DFT results

Crystal, System, Functional, Remark, Result
CH3CHCH(ads) → CH3CCH(ads) + H(ads) on the Mo(111) surface, -, r2SCAN+rVV10//rev-vdW-DF2, the same calculation in rev-vdW-DF2 missed its lab check, activation barrier from the adsorbed reactant 0.36 eV
step with initial state cyclo[C(C(CH2)(CH3))CHCHC(CH3)(O)CHCH]* and final state cyclo[C(C(CH)(CH3))CHCHC(CH3)(O)CHCH]* + H* on Ru (10-11), -, rev-vdW-DF2, this method missed its lab check, activation barrier from the adsorbed reactant 0.60 eV
the reaction RhCp(CO)2* → Rh(cyclo[CCHCHCHCH])(CO)2* + H* on Rh(111) precovered with 5.7 NH per nm², 1.57 nm² cell, optB88-vdW//rev-vdW-DF2, the same calculation in rev-vdW-DF2 missed its lab check on clean surfaces' barriers, "activation barrier from the adsorbed reactant 1.42 eV; energy of the transition state relative to the gas-phase reactant -1.07 eV; energy of the transition state less that on the clean surface, both relative to the gas 1.36 eV"